Calculated properties

* TaWMo2P4 (Amm2): optPBE-vdW (remark: doubtful: it includes the strain energy of another functional's geometry) energy of formation -0.6 eV per atom
* Pb₂GeSn (P3m1, No. 156): vdW-DF3-opt1 energy of formation 0.3 eV per atom
* SrZnSb (P6₃/mmc, No. 194): PBEsol energy of formation -0.6 eV per atom
* TaZr₂ (I4/mmm, No. 139): vdW-DF2 energy of formation 0.1 eV per atom
* RuCuGa₂ (P4/mmm, No. 123): GAM energy of formation -0.5 eV per atom
* SrCaMg₄In₂Sn₂ (Amm2, No. 38): BEEF-vdW energy of formation -0.3 eV per atom
* TaTi₂N₃ (R32, No. 155): r2SCAN+SOC energy of formation -1.5 eV per atom
* CuAg (Fd-3m, No. 227): HSE06 (remark: doubtful: it includes the strain energy of another functional's geometry) energy of formation 0.1 eV per atom
* Rb₂ZrCl₂I₄ (C2/m, No. 12): MS1 energy of formation -1.6 eV per atom
* MnRu2Bi (Fm-3m): OFR2 energy of formation 0.2 eV per atom
* zircon-type BiVO₄: LDA energy of formation -2.2 eV per atom
* In₂AlN₂As (P3m1, No. 156): PET-OMat-S (machine-learned potential) energy of formation -0.1 eV per atom
* BaCa₃S₄ (Cmmm, No. 65): RPA@r2SCAN energy of formation -2.5 eV per atom
* Sc₂MoGa₅ (I4mm, No. 107): PBEsol energy of formation -0.4 eV per atom
* In₃AlP₃Sb (Pmm2, No. 25): PBEsol energy of formation -0.2 eV per atom
* Sr₃Lu₄O₉ (R3, No. 146): BLYP (remark: doubtful: it includes the strain energy of another functional's geometry) energy of formation -3.5 eV per atom
* Ga₃AlAs₃Sb (R3m, No. 160): PBEsol energy of formation -0.3 eV per atom
* Ba₃Sn₂PbO₉ (P-3m1, No. 164): LDA (remark: doubtful: it includes the strain energy of another functional's geometry) energy of formation -2.5 eV per atom
* HfSeH₂ (R3m, No. 160): RPA@r2SCAN (remark: doubtful: it includes the strain energy of another functional's geometry) energy of formation -0.8 eV per atom
* Ca₂Ag₂Al (Immm, No. 71): HSE06 energy of formation -0.3 eV per atom
* Ag₂GeS₂Te (Cmc2₁, No. 36): HSE06 energy of formation -0.3 eV per atom
* Nb2AlC (R-3m): PET-OMAD-S (machine-learned potential) energy of formation -0.5 eV per atom
* Ti₅TaAl₂C₄ (P-3m1, No. 164): MACE-MPA-0 (machine-learned potential) energy of formation -0.8 eV per atom
* SrLaPd₂P₂ (P-3m1, No. 164): HSE06 energy of formation -1.3 eV per atom